DFT results

PBEsol run on InGa5Al2P8 in Pm, #6, neutral indium on the phosphorus site (InP) (site 6 of 8), 32-atom supercell, referenced to the pure elements (remark: doubtful) finished: energy of formation = 3.35 eV
HSE06 run on Y5Rh2Pt in Fmmm, #69, neutral platinum on the rhodium site (PtRh), 32-atom supercell, referenced to the pure elements (remark: doubtful: it includes the strain energy of another functional's geometry) finished: energy of formation = -0.70 eV
HSE06 run on Zn6SeTe5 in Pm, #6, neutral vacancy on the tellurium sublattice (VTe) (site 4 of 5), 24-atom supercell, referenced to the pure elements (remark: doubtful: it includes the strain energy of another functional's geometry) finished: energy of formation = 3.60 eV
LDA run on V8GaC4 in P-1, #2, neutral vacancy on the vanadium sublattice (v_V) (site 4 of 4), 26-atom supercell, referenced to the pure elements (remark: doubtful: it includes the strain energy of another functional's geometry) finished: energy of formation = 4.33 eV
r2SCAN run on Sr2Pd6BSi in C2/m, #12, neutral vacancy on the strontium sublattice (VSr), 30-atom supercell, referenced to the pure elements finished: energy of formation = 3.50 eV
MACE-MPA-0 (machine-learned potential) run on HfZrS3Te in P-3m1, #164, neutral vacancy on the sulfur sublattice (VS) (site 2 of 3), 36-atom supercell, referenced to the pure elements (remark: doubtful: it includes the strain energy of another functional's geometry) finished: energy of formation = 3.07 eV
HSE06 run on BaTiN2 in P4/nmm, #129, neutral vacancy on the nitrogen sublattice (VN) (4-fold site), 32-atom supercell, referenced to the pure elements (remark: doubtful: it includes the strain energy of another functional's geometry) finished: energy of formation = 3.10 eV
PBEsol+D3(BJ) run on CdIn2S2Se2 in C2, neutral In vacancy (site 1 of 2), 35-atom cell, from the pure elements (remark: doubtful: it includes the strain energy of another functional's geometry) finished: energy of formation = 4.89 eV